crystal; space group; system; method; ionization potential [eV]
BiGaO3; Pcca; (010) surface; r2SCAN; 4.88